DFT results

DFT (PBEsol) run on LaPtSi (space group No. 109), (001)-plane biaxial strain: -1% (remark: without LO-TO splitting) finished: highest Γ-point phonon frequency = 344 cm-1